First-principles data

* clean Ru(0001), tricarbonyl(1,3-cyclohexadiene)ruthenium adsorbed on a full inhibitor layer of butanethiol (bound by BuSH → C4H9S* + ½ H2; 5.7 per nm²), 1.57 nm² supercell, gas pressure 10 Pa: transition-state theory on rev-vdW-DF2//r²SCAN+rVV10 (remark: not checked against measurements; with estimated vibrations) base-10 logarithm of the equilibrium fractional coverage of the intact adsorbate at 250 °C, without reactions -11.2
* amorphous HfO2 with 6.7 OH/nm², tricarbonyl(2,3-dimethylbutadiene)ruthenium adsorbed, 1.19 nm² supercell, gas pressure 10 Pa: transition-state theory on HSE06-D3(BJ)//r²SCAN+rVV10 (remark: not checked against measurements; one patch of a glass that a learned potential made) base-10 logarithm of the equilibrium fractional coverage of the intact adsorbate at 250 °C, without reactions -2.7
* amorphous SiO2 with 4.1 OH/nm², trimethoxy(phenyl)silane adsorbed, 1.45 nm² supercell, gas pressure 10 Pa: transition-state theory on ωB97M-V//r²SCAN+rVV10 (remark: not checked against measurements; one patch of a glass that a learned potential made; the slab has a lower form) base-10 logarithm of the equilibrium fractional coverage of the intact adsorbate at 250 °C, without reactions -2.1
* bare W(110), MoCl5 adsorbed on a full inhibitor layer of diethyl disulfide (bound by Et2S2 → 2 C2H5S*; 2.7 per nm²), less one molecule per cell,, 1.48 nm² cell, gas at 10 Pa: transition-state theory on rev-vdW-DF2//r²SCAN+rVV10 (remark: not checked against measurements; the inhibitors move aside, over an unknown barrier; with estimated vibrations) base-10 logarithm of the equilibrium fractional coverage of the intact adsorbate at 400 °C, without reactions 0.0
* amorphous Al2O3 with 7.2 OH/nm², bis(ethylbenzene)molybdenum adsorbed on a full inhibitor layer of (dimethylamino)trimethylsilane (bound by SiMe3(NMe2) + H* → SiC3H9* + C2H7N; 2.7 per nm²), 1.11 nm² supercell, gas pressure 10 Pa: transition-state theory on r²SCAN+rVV10 (remark: not checked against measurements; crowded by its periodic images; one patch of a glass that a learned potential made; the slab has a lower form; with estimated vibrations) base-10 logarithm of the equilibrium fractional coverage of the intact adsorbate at 250 °C, without reactions -7.4
* bare TiN(100) slab, bis(ethylcyclopentadienyl)ruthenium adsorbed on a full inhibitor layer of pyridine (bound by pyridine → C5H4N* + ½ H2; 4.5 per nm²), less one molecule per cell,, 1.78 nm² supercell, gas pressure 10 Pa: transition-state theory on rev-vdW-DF2//r²SCAN+rVV10 (remark: not checked against measurements; its electronic state is in doubt; with estimated vibrations) base-10 logarithm of the equilibrium fractional coverage of the intact adsorbate at 250 °C, without reactions -9.7
* NH2/NH-terminated amorphous Si3N4 (4.3 NH2/nm², 4.3 NH/nm²), tricarbonyl(trimethylenemethane)ruthenium adsorbed on a full inhibitor layer of acetylacetone (enol) (bound by Hacac + NH2* → C5H7O2* + NH3; 3.4 per nm²), 1.16 nm² supercell, gas pressure 10 Pa: transition-state theory on r²SCAN+rVV10 (remark: not checked against measurements; one patch of a glass that a learned potential made; the slab has a lower form; with estimated vibrations) base-10 logarithm of the equilibrium fractional coverage of the intact adsorbate at 250 °C, without reactions -9.8
* clean Cu(111), RuO4 adsorbed on a full inhibitor layer of hexafluoroacetylacetone (enol) (bound by Hhfac → C5HO2F6* + ½ H2; 2.7 per nm²), less one molecule per cell,, 1.48 nm² supercell, gas pressure 10 Pa: transition-state theory on rev-vdW-DF2//r²SCAN+rVV10 (remark: not checked against measurements; with estimated vibrations) base-10 logarithm of the equilibrium fractional coverage of the intact adsorbate at 250 °C, without reactions 0.0